DFT-LDA run on orthorhombic V3Si4As2 (001) (C222), 19.3 Å film (remark: doubtful: it includes the strain energy of another functional's geometry) finished: specific surface energy = 2.15 J m-2
SevenNet-0 (machine-learned potential) run on trigonal MgZnO2 (11-20) (P3m1), 6.6 Å film finished: specific surface energy = 1.12 J m-2
BLYP run on anti-NiAs-type NbN (10-10), 10.3 Å film (remark: doubtful: it includes the strain energy of another functional's geometry) finished: specific surface energy = 1.80 J m-2
SevenNet-l3i5 (machine-learned potential) run on rhombohedral Al2CTe (11-20) (R3m), 5.4 Å film finished: specific surface energy = 0.66 J m-2
PET-MAD-S 1.6+D3(BJ) (machine-learned potential) run on rhombohedral Ga3AlPAs3 (11-20) (R3m), 6.0 Å film finished: specific surface energy = 0.95 J m-2
PET-MAD-S 1.6 (machine-learned potential) run on monoclinic RhCuAl2 (010) (C2/m), 5.7 Å film finished: specific surface energy = 1.77 J m-2
DFT (PBEsol) run on tetragonal CuSnO2 (100) (P4/nmm), 5.7 Å film finished: specific surface energy = 0.55 J m-2
r²SCAN+D3(BJ) run on orthorhombic HfTaNbC3 (010) (Imm2), 11.2 Å film finished: specific surface energy = 2.14 J m-2
PET-OMat-S (machine-learned potential) run on trigonal Cd2HgS2Se (11-20) (P3m1), 8.5 Å film finished: specific surface energy = 0.24 J m-2
MACE-MPA-0 (machine-learned potential) run on orthorhombic CoNi (001) (Pmmn), 17.1 Å film finished: specific surface energy = 3.20 J m-2
DFT (PBEsol) run on Pt2Mo-type VNi2 (001) (Immm), 7.5 Å film finished: specific surface energy = 3.08 J m-2
DFT (PBE) run on SrAg2Hg (Cmcm), (001) surface, 7.5 Å film finished: specific surface energy = 0.63 J m-2